NaGeCl$_3$ (R3c, #161), +1.5% equibiaxial strain in (0001) by r2SCAN+D3(BJ)-ATM => lowest zone-center optical phonon frequency (negative if imaginary) 38.80 cm⁻¹, average electronic part of the relative permittivity 2.818, zero-frequency electronic refractive index (directional average) 1.679, birefringence (n$_e$ − n$_o$) -0.033
RhIr$_6$Ti (Fm$\bar{3}$m, #225) by PBEsol+SOC (remark: doubtful: it includes the strain energy of another functional's geometry) => formation energy -0.37 eV atom⁻¹
Cu$_2$BaS$_2$ (I4$_1$/amd, #141), -2% equibiaxial strain in (001) by r2SCAN => lowest zone-center optical phonon frequency (negative if imaginary) 27.82 cm⁻¹, average electronic part of the relative permittivity 5.498, zero-frequency electronic refractive index (directional average) 2.345
BiAg$_3$Te$_4$ (I$\bar{4}$2m, #121) by vdW-DF-cx (remark: without LO-TO splitting) => highest Γ-point phonon frequency 153 cm⁻¹
WMoLiCs$_3$O$_8$ (P3m1, #156) by LDA (remark: doubtful: it includes the strain energy of another functional's geometry) => formation energy -2.39 eV atom⁻¹
Rh$_3$Zr$_2$Y (P4/mmm, #123) by LDA => mean atomic volume 17.6 Å3/atom
BiFe$_2$SbO$_8$ (Immm, #71) by LDA => calculated VBM–CBM gap 0.00 eV
AlMn$_2$Si (P4/mmm, #123) by HSE06 => mean atomic volume 11.7 Å3/atom